bond scission of adsorbed CH<sub>3</sub>C that gives CH<sub>2</sub>C* and H* on ruthenium (0001) by harmonic transition-state theory on rev-vdW-DF2 (remark: this method missed its lab check on barriers) => log10(k<sub>f</sub>/s⁻¹) at 200 °C 8.3, log10(k<sub>f</sub>/s⁻¹) at 300 °C 8.9, log10(k<sub>f</sub>/s⁻¹) at 400 °C 9.4, common logarithm of the rate constant of the back reaction in s⁻¹ per site, at 300 °C and unit coverages 8.0
CH<sub>3</sub>C(CH<sub>2</sub>)CH<sub>2</sub>(ads) → CH<sub>3</sub>C(CH)CH<sub>2</sub>(ads) + H(ads) on Al-terminated Al<sub>3</sub>Ta(110) by harmonic transition-state theory on RPBE//rev-vdW-DF2 => log10(k<sub>f</sub>/s⁻¹) at 200 °C -0.6, log10(k<sub>f</sub>/s⁻¹) at 300 °C 1.8, log10(k<sub>f</sub>/s⁻¹) at 400 °C 3.5
the reaction SiF2I* → SiF2* + I* on Si-terminated tetragonal MoSi2(112) by harmonic transition-state theory on r2SCAN+rVV10//rev-vdW-DF2 (remark: the same calculation in rev-vdW-DF2 missed its lab check on barriers; further bonds break past the saddle) => log10(k<sub>f</sub>/s⁻¹) at 200 °C 5.6, log10(k<sub>f</sub>/s⁻¹) at 300 °C 6.8, log10(k<sub>f</sub>/s⁻¹) at 400 °C 7.6, common logarithm of the rate constant of the back reaction in s⁻¹ per site, at 300 °C and unit coverages 3.8
bond scission of adsorbed CH<sub>2</sub>CO that gives CHCO* and H* on iridium (111) by harmonic transition-state theory on r2SCAN+rVV10//rev-vdW-DF2 (remark: the same calculation in rev-vdW-DF2 missed its lab check on barriers) => log10(k<sub>f</sub>/s⁻¹) at 200 °C 10.1, log10(k<sub>f</sub>/s⁻¹) at 300 °C 10.7, log10(k<sub>f</sub>/s⁻¹) at 400 °C 11.2, common logarithm of the rate constant of the back reaction in s⁻¹ per site, at 300 °C and unit coverages 7.4, log10 of the reaction probability per incident gas molecule at 300 °C 0.0
reaction Mo((CH3)3CNH)N* + H* → MoN* + (CH3)3CNH2* on Mo/N-terminated β-Mo2N(001) by harmonic transition-state theory on r2SCAN+rVV10//rev-vdW-DF2 (remark: the same calculation in rev-vdW-DF2 missed its lab check on barriers; the saddle is only one stage's, and another may be higher; DFT didn't follow the whole path) => log10(k<sub>f</sub>/s⁻¹) at 200 °C, per site at unit coverages -9.7, log10(k<sub>f</sub>/s⁻¹) at 300 °C, per site at unit coverages -5.7, log10(k<sub>f</sub>/s⁻¹) at 400 °C, per site at unit coverages -2.9, common logarithm of the rate constant of the back reaction in s⁻¹ per site, at 300 °C and unit coverages 4.2
dissociation of adsorbed AlH(CH<sub>3</sub>)<sub>2</sub>Cl into adsorbed AlH(CH<sub>3</sub>)<sub>2</sub> and Cl on the Al/Sc-terminated Al<sub>3</sub>Sc(111) surface by harmonic transition-state theory on r2SCAN+rVV10//rev-vdW-DF2 (remark: the same calculation in rev-vdW-DF2 missed its lab check on barriers; no saddle, as the path falls straight to the products) => log10(k<sub>f</sub>/s⁻¹) at 200 °C 10.6, log10(k<sub>f</sub>/s⁻¹) at 300 °C 10.8, log10(k<sub>f</sub>/s⁻¹) at 400 °C 10.9, common logarithm of the rate constant of the back reaction in s⁻¹ per site, at 300 °C and unit coverages 9.4
dissociation of adsorbed NH into adsorbed H and N on the Al-terminated γ-TiAl(110) surface by harmonic transition-state theory on r2SCAN+rVV10//rev-vdW-DF2 (remark: the same calculation in rev-vdW-DF2 missed its lab check on barriers; the slab's lower magnetic state isn't used) => log10(k<sub>f</sub>/s⁻¹) at 200 °C 3.8, log10(k<sub>f</sub>/s⁻¹) at 300 °C 5.4, log10(k<sub>f</sub>/s⁻¹) at 400 °C 6.6, common logarithm of the rate constant of the back reaction in s⁻¹ per site, at 300 °C and unit coverages -2.3
reaction MoCp(CO)2(NO)* → MoCp(CO)2* + NO* on Mo(111) by harmonic transition-state theory on RPBE//rev-vdW-DF2 (remark: it probably has a faster way to split) => log10(k<sub>f</sub>/s⁻¹) at 200 °C 13.0, log10(k<sub>f</sub>/s⁻¹) at 300 °C 13.0, log10(k<sub>f</sub>/s⁻¹) at 400 °C 13.0, common logarithm of the rate constant of the back reaction in s⁻¹ per site, at 300 °C and unit coverages 13.1, log10 of the reaction probability per incident gas molecule at 300 °C 0.0
SiH<sub>2</sub>OCH(CH<sub>2</sub>N(CH<sub>3</sub>)<sub>2</sub>)(CH<sub>3</sub>)* + H* formation from SiH<sub>3</sub>OCH(CH<sub>2</sub>N(CH<sub>3</sub>)<sub>2</sub>)(CH<sub>3</sub>)* on a (111)-oriented Cu surface by harmonic transition-state theory on optB88-vdW//rev-vdW-DF2 (remark: the same calculation in rev-vdW-DF2 missed its lab check on barriers; it probably has a faster way to split; DFT didn't follow the whole path) => log10(k<sub>f</sub>/s⁻¹) at 200 °C 11.3, log10(k<sub>f</sub>/s⁻¹) at 300 °C 11.4, log10(k<sub>f</sub>/s⁻¹) at 400 °C 11.4, common logarithm of the rate constant of the back reaction in s⁻¹ per site, at 300 °C and unit coverages 8.1, log10 of the reaction probability per incident gas molecule at 300 °C 0.0
reaction Ti(N(CH3)2)2(NH2)(Cp)* → Ti(N(CH3)2)2(Cp)* + NH2* on N/Ti-terminated TiN(100) by harmonic transition-state theory on rev-vdW-DF2 (remark: this method missed its lab check on barriers) => log10(k<sub>f</sub>/s⁻¹) at 200 °C 2.1, log10(k<sub>f</sub>/s⁻¹) at 300 °C 3.9, log10(k<sub>f</sub>/s⁻¹) at 400 °C 5.2, common logarithm of the rate constant of the back reaction in s⁻¹ per site, at 300 °C and unit coverages 3.3
the reaction H2O* → OH* + H* on Rh(211) by harmonic transition-state theory on RPBE//rev-vdW-DF2 => log10(k<sub>f</sub>/s⁻¹) at 200 °C 4.8, log10(k<sub>f</sub>/s⁻¹) at 300 °C 6.1, log10(k<sub>f</sub>/s⁻¹) at 400 °C 6.9, common logarithm of the rate constant of the back reaction in s⁻¹ per site, at 300 °C and unit coverages 2.9, log10 of the reaction probability per incident gas molecule at 300 °C -7.0
Ti(C2H5)I3* + H* -> TiI3* + C2H6* step on the Al-terminated Al3Ti(110) slab by harmonic transition-state theory on r2SCAN+rVV10//rev-vdW-DF2 (remark: the same calculation in rev-vdW-DF2 missed its lab check on barriers; may include the slab's own magnetism) => log10(k<sub>f</sub>/s⁻¹) at 200 °C, per site at unit coverages 2.8, log10(k<sub>f</sub>/s⁻¹) at 300 °C, per site at unit coverages 4.8, log10(k<sub>f</sub>/s⁻¹) at 400 °C, per site at unit coverages 6.1
dissociation of adsorbed CH<sub>3</sub>NC into adsorbed CH<sub>2</sub>NC and H on the Al/Co-terminated CoAl(110) surface by harmonic transition-state theory on rev-vdW-DF2 (remark: this method missed its lab check on barriers) => log10(k<sub>f</sub>/s⁻¹) at 200 °C 1.6, log10(k<sub>f</sub>/s⁻¹) at 300 °C 3.4, log10(k<sub>f</sub>/s⁻¹) at 400 °C 4.7, common logarithm of the rate constant of the back reaction in s⁻¹ per site, at 300 °C and unit coverages 3.4
dissociation step *CH<sub>2</sub>NC → *CH<sub>2</sub> + *CN on the (110) facet of RhAl terminated by both Al and Rh by harmonic transition-state theory on optB88-vdW//rev-vdW-DF2 (remark: the same calculation in rev-vdW-DF2 missed its lab check on barriers) => log10(k<sub>f</sub>/s⁻¹) at 200 °C 7.2, log10(k<sub>f</sub>/s⁻¹) at 300 °C 8.3, log10(k<sub>f</sub>/s⁻¹) at 400 °C 9.1, common logarithm of the rate constant of the back reaction in s⁻¹ per site, at 300 °C and unit coverages 6.6
cyclo[C(CH<sub>2</sub>CH<sub>3</sub>)CH<sub>2</sub>CH<sub>2</sub>CH<sub>2</sub>CH<sub>2</sub>]* → cyclo[C(CH<sub>2</sub>CH<sub>3</sub>)CH<sub>2</sub>CH<sub>2</sub>CH<sub>2</sub>CH]* + H* on Co(0001) by harmonic transition-state theory on r2SCAN+rVV10//rev-vdW-DF2 (remark: the same calculation in rev-vdW-DF2 missed its lab check on barriers) => log10(k<sub>f</sub>/s⁻¹) at 200 °C 13.0, log10(k<sub>f</sub>/s⁻¹) at 300 °C 13.0, log10(k<sub>f</sub>/s⁻¹) at 400 °C 13.0, common logarithm of the rate constant of the back reaction in s⁻¹ per site, at 300 °C and unit coverages 4.0
fragmentation of surface-bound Al(CH3CH(CH2)CH3)Cl2 into AlCl2 and CH3CH(CH2)CH3 adsorbates on the aluminum-terminated (100) facet of RuAl by harmonic transition-state theory on optB88-vdW//rev-vdW-DF2 (remark: the same calculation in rev-vdW-DF2 missed its lab check on barriers) => log10(k<sub>f</sub>/s⁻¹) at 200 °C 1.6, log10(k<sub>f</sub>/s⁻¹) at 300 °C 3.7, log10(k<sub>f</sub>/s⁻¹) at 400 °C 5.1, common logarithm of the rate constant of the back reaction in s⁻¹ per site, at 300 °C and unit coverages 8.6, log10 of the reaction probability per incident gas molecule at 300 °C 0.0
the reaction CH2CC* → CH2* + C2* on Si-terminated MnP-type RhSi(011) (axes b < a < c) by harmonic transition-state theory on RPBE//rev-vdW-DF2 => log10(k<sub>f</sub>/s⁻¹) at 200 °C 0.4, log10(k<sub>f</sub>/s⁻¹) at 300 °C 2.7, log10(k<sub>f</sub>/s⁻¹) at 400 °C 4.3, common logarithm of the rate constant of the back reaction in s⁻¹ per site, at 300 °C and unit coverages 7.5
CH<sub>3</sub>CH<sub>2</sub>CH(ads) → CH<sub>3</sub>CH<sub>2</sub>C(ads) + H(ads) on Si-terminated NiSi<sub>2</sub>(111) by harmonic transition-state theory on optB88-vdW//rev-vdW-DF2 (remark: the same calculation in rev-vdW-DF2 missed its lab check on barriers) => log10(k<sub>f</sub>/s⁻¹) at 200 °C -1.7, log10(k<sub>f</sub>/s⁻¹) at 300 °C 1.0, log10(k<sub>f</sub>/s⁻¹) at 400 °C 2.8, common logarithm of the rate constant of the back reaction in s⁻¹ per site, at 300 °C and unit coverages 4.5
reaction Ni(EtCp)2* + H* → Ni(EtCp)* + EtCpH* on Ni-terminated δ-Ni2Si(100) (axes b < a < c), EtCpH: 1-ethylcyclopentadiene by harmonic transition-state theory on r2SCAN+rVV10//rev-vdW-DF2 (remark: the same calculation in rev-vdW-DF2 missed its lab check on barriers; the path may rise further; only an estimate, as no saddle converged) => log10(k<sub>f</sub>/s⁻¹) at 200 °C, per site at unit coverages 3.5, log10(k<sub>f</sub>/s⁻¹) at 300 °C, per site at unit coverages 5.1, log10(k<sub>f</sub>/s⁻¹) at 400 °C, per site at unit coverages 6.2, common logarithm of the rate constant of the back reaction in s⁻¹ per site, at 300 °C and unit coverages -19.1
reaction Cu(C2H4)* → Cu* + C2H4* on Al-terminated θ-CuAl2(001) by harmonic transition-state theory on r2SCAN+rVV10//rev-vdW-DF2 (remark: the same calculation in rev-vdW-DF2 missed its lab check on barriers) => log10(k<sub>f</sub>/s⁻¹) at 200 °C 10.4, log10(k<sub>f</sub>/s⁻¹) at 300 °C 10.6, log10(k<sub>f</sub>/s⁻¹) at 400 °C 10.8
cyclo[CH(SiH<sub>3</sub>)CHCHCHCH]* → Cp(ads) + SiH<sub>3</sub>* on the Co/Si-terminated (110) surface of CoSi<sub>2</sub> by harmonic transition-state theory on r2SCAN+rVV10//rev-vdW-DF2 (remark: the same calculation in rev-vdW-DF2 missed its lab check on barriers; it probably has a faster way to split) => log10(k<sub>f</sub>/s⁻¹) at 200 °C -8.0, log10(k<sub>f</sub>/s⁻¹) at 300 °C -4.5, log10(k<sub>f</sub>/s⁻¹) at 400 °C -2.0, common logarithm of the rate constant of the back reaction in s⁻¹ per site, at 300 °C and unit coverages -11.0, log10 of the reaction probability per incident gas molecule at 300 °C -8.6
dissociation of adsorbed CH<sub>2</sub>CHCHC into adsorbed CHCHCHC and H on the Al/Ni-terminated NiAl(110) surface by harmonic transition-state theory on r2SCAN+rVV10//rev-vdW-DF2 (remark: the same calculation in rev-vdW-DF2 missed its lab check on barriers) => log10(k<sub>f</sub>/s⁻¹) at 200 °C 8.7, log10(k<sub>f</sub>/s⁻¹) at 300 °C 9.3, log10(k<sub>f</sub>/s⁻¹) at 400 °C 9.7, common logarithm of the rate constant of the back reaction in s⁻¹ per site, at 300 °C and unit coverages 7.6
reaction SiI* → I* + Si* on Si/Ti-terminated C54-TiSi2(131) (axes a < b < c) by harmonic transition-state theory on r2SCAN+rVV10//rev-vdW-DF2 (remark: the same calculation in rev-vdW-DF2 missed its lab check on barriers; the surface itself rearranges) => log10(k<sub>f</sub>/s⁻¹) at 200 °C 7.5, log10(k<sub>f</sub>/s⁻¹) at 300 °C 8.4, log10(k<sub>f</sub>/s⁻¹) at 400 °C 9.1
SiO(a) → O(a) + Si(a) on the TaSi<sub>2</sub>(10-12) surface terminated by Si by harmonic transition-state theory on r2SCAN+rVV10//rev-vdW-DF2 (remark: the same calculation in rev-vdW-DF2 missed its lab check on barriers) => log10(k<sub>f</sub>/s⁻¹) at 200 °C 7.8, log10(k<sub>f</sub>/s⁻¹) at 300 °C 8.7, log10(k<sub>f</sub>/s⁻¹) at 400 °C 9.3, log10 of the reaction probability per incident gas molecule at 300 °C 0.0